DFT results

According to GGA-PBE, HfTa4N5 (I4/mmm) (at 3 GPa) has a density of states within about 0.2 eV of the Fermi energy of 0.329 states/eV per atom.
According to r²SCAN, NaSr2SiBr (P4mm) (on the lattice of NaSr2SiI) has a density of states within about 0.2 eV of the Fermi energy of 0.126 states/eV per atom.
At the r²SCAN level, cubic YGa3 intermetallic (Pm-3m, No. 221) shows a density of states within about 0.2 eV of the Fermi energy of 0.413 states/eV per atom, a G_Hill of 41.82 GPa, a Young's modulus E in the Hill approximation of 105.3 GPa, a C11 of 131.1 GPa, a C12 of 43.41 GPa and a C44 of 40.53 GPa.
According to GGA-PBE, rhombohedral MgY4ScIr2 intermetallic (R-3m, No. 166) has a density of states within about 0.2 eV of the Fermi energy of 0.801 states/eV per atom.
At the GGA-PBEsol level, monoclinic Ti2SiGe (P2/m, No. 10) (uniaxial strain ∥ [100]: -3.6%, transverse dimensions constant) shows a density of states within about 0.2 eV of the Fermi energy of 0.538 states/eV per atom, an energy relative to the unstrained structure of 14.25 meV/atom and an applied uniaxial stress (σ > 0 for tension) of -8.638 GPa.
At the LDA (VWN) level, rhombohedral CoNiSi4 (cobalt nickel silicide) (R-3m, No. 166) shows a density of states within about 0.2 eV of the Fermi energy of 0.181 states/eV per atom.
At the GGA-PBE level, Ag5CuSn2 (Pm) (+2.4% biaxial strain in the (001) plane) shows a density of states within about 0.2 eV of the Fermi energy of 0.286 states/eV per atom.
According to DFT-LDA, a sheet of GeSb2S4 (on the lattice of GeSb2Se4) (remark: doubtful) has a density of states within about 0.2 eV of the Fermi energy of 0.144 states/eV per atom.
According to DFT-LDA, orthorhombic Zr2SiGe (Pmn2_1, No. 31) has a density of states within about 0.2 eV of the Fermi energy of 0.237 states/eV per atom.
According to r²SCAN, rhombohedral CrNi3 intermetallic (R-3m, No. 166) (biaxial ε∥ = -3.6%, (0001) plane) has a density of states within about 0.2 eV of the Fermi energy of 1.175 states/eV per atom, a ⟨vF⟩ of 3.184 10⁵ m/s, a spin polarization around the Fermi energy of -41.15 % and a maximum atom-resolved spin moment of 0.539 μ_B.
At the GGA-PBEsol level, IrCoAl2 (P4/mmm) shows a density of states within about 0.2 eV of the Fermi energy of 0.324 states/eV per atom, a ⟨vF⟩ of 3.780 10⁵ m/s, a spin polarization around the Fermi energy of 16.04 % and a maximum atom-resolved spin moment of 0.233 μ_B.
According to LAK, B27 titanium monosilicide has a density of states within about 0.2 eV of the Fermi energy of 0.260 states/eV per atom.
At the r²SCAN level, cubic ruthenium (Ru) (Fm-3m, No. 225) shows a density of states within about 0.2 eV of the Fermi energy of 1.038 states/eV per atom, a ⟨vF⟩ of 7.076 10⁵ m/s, a G_Hill of 201.2 GPa, a Young's modulus E in the Hill approximation of 502.8 GPa, a C11 of 510.6 GPa and a C12 of 246.1 GPa. In the lab, Ru (P63/mmc) shows a Young's modulus of 412 GPa (approximate). In the lab, Ru (hcp, P63/mmc) shows a shear modulus of 171 GPa (298 K, approximate).
According to GGA-PBEsol, Pt2Ni2SiGe3 (Pm) (+2% biaxial strain in the (001) plane) has a density of states within about 0.2 eV of the Fermi energy of 0.318 states/eV per atom, an energy relative to the unstrained structure of 7.622 meV/atom and an avg. in-plane stress (+ = tension) of 4.265 GPa.
According to GGA-PBEsol, SnSi4C3Ge2 (P3m1) has a density of states within about 0.2 eV of the Fermi energy of 0.205 states/eV per atom.
According to r²SCAN, Mg2TlZn (F-43m) (on the lattice of Mg2TlAl) has a density of states within about 0.2 eV of the Fermi energy of 0.431 states/eV per atom and a ⟨vF⟩ of 12.58 10⁵ m/s.
At the PBE+D4 level, orthorhombic InAu3Se2 (indium gold selenide) (Pmmm, No. 47) (remark: doubtful: the k-mesh, or the interpolation on it, may be too coarse) shows a density of states within about 0.2 eV of the Fermi energy of 0.353 states/eV per atom.
At the PBE+D3(BJ) level, monoclinic In4S3Te3 (P2/m, No. 10) shows a density of states within about 0.2 eV of the Fermi energy of 0.194 states/eV per atom, a G_Hill of 17.67 GPa and a Young's modulus E in the Hill approximation of 45.40 GPa.
At the PW91 level, rhombohedral Ni4AuCuSn2 intermetallic (R-3m, No. 166) (+4.5% (0001) biaxial strain, out-of-plane dimension fixed) shows a density of states within about 0.2 eV of the Fermi energy of 0.580 states/eV per atom.
According to r²SCAN, cubic Cu2AuSn intermetallic (Fm-3m, No. 225) (lattice fixed to that of Cu2NiSn) has a density of states within about 0.2 eV of the Fermi energy of 0.193 states/eV per atom and a ⟨vF⟩ of 13.46 10⁵ m/s.
According to WC, cubic Sc2PdIn intermetallic (F-43m, No. 216) (remark: doubtful: a missing or small moment may come from starting with too little spin, or none) has a density of states within about 0.2 eV of the Fermi energy of 1.678 states/eV per atom and a ⟨vF⟩ of 0.958 10⁵ m/s.
At the SCAN level, orthorhombic TaW2 intermetallic (Fmmm, No. 69) (uniaxial strain ∥ [001]: +1.2%) shows a density of states within about 0.2 eV of the Fermi energy of 0.423 states/eV per atom and a ⟨vF⟩ of 8.316 10⁵ m/s.
According to SCAN, tetragonal Ru2GeSi (P4/mmm, No. 123) has a density of states within about 0.2 eV of the Fermi energy of 0.129 states/eV per atom.
At the revTPSS level, cubic molybdenum phosphide (MoP) (Fm-3m, No. 225) shows a density of states within about 0.2 eV of the Fermi energy of 1.177 states/eV per atom and a ⟨vF⟩ of 3.964 10⁵ m/s.
According to GGA-PBEsol, Sn (Pm-3m) has a density of states within about 0.2 eV of the Fermi energy of 0.559 states/eV per atom and a ⟨vF⟩ of 13.37 10⁵ m/s.
According to r²SCAN, CsCl-type LuHg (Pm-3m, No. 221) has a density of states within about 0.2 eV of the Fermi energy of 0.571 states/eV per atom and a ⟨vF⟩ of 6.311 10⁵ m/s.
According to GGA-PBEsol, orthorhombic RuNbO4 (ruthenium niobium oxide) (Cmmm, No. 65) (under 5 GPa) has a density of states within about 0.2 eV of the Fermi energy of 0.647 states/eV per atom and a maximum atom-resolved spin moment of 0.000 μ_B.
According to GGA-PBEsol, GdNi5 (P6/mmm) (-3% uniaxial strain along [11-20]) has a density of states within about 0.2 eV of the Fermi energy of 1.097 states/eV per atom, a spin polarization around the Fermi energy of -12.80 %, a maximum atom-resolved spin moment of 6.861 μ_B, an energy relative to the unstrained structure of 7.482 meV/atom and an applied uniaxial stress (σ > 0 for tension) of -6.148 GPa.
According to GGA-PBE, tetragonal TaMoIn6 intermetallic (P4/mmm, No. 123) (biaxial ε∥ = +0.5%, (100) plane) (remark: doubtful) has a density of states within about 0.2 eV of the Fermi energy of 0.288 states/eV per atom and a spin polarization around the Fermi energy of 24.86 %.
According to WC, orthorhombic SrCd2S3 (strontium cadmium sulfide) (Cmmm, No. 65) has a density of states within about 0.2 eV of the Fermi energy of 0.142 states/eV per atom.
At the GGA-PBE level, a 2D form of vanadium(III) oxybromide (VOBr) (uniaxially strained by +4% along a shortest lattice vector) shows a density of states within about 0.2 eV of the Fermi energy of 0.735 states/eV per atom, a spin polarization around the Fermi energy of 100 %, a maximum atom-resolved spin moment of 1.900 μ_B, an energy relative to the unstrained structure of 9.162 meV/atom and an in-plane uniaxial stress (+ tensile, − compressive) of 3.484 N/m.
At the GGA-PBEsol level, orthorhombic PdMnS2 (palladium manganese sulfide) (Pmm2, No. 25) (remark: not the ground state) shows a density of states within about 0.2 eV of the Fermi energy of 0.507 states/eV per atom, a spin polarization around the Fermi energy of -44.03 % and a maximum atom-resolved spin moment of 3.533 μ_B.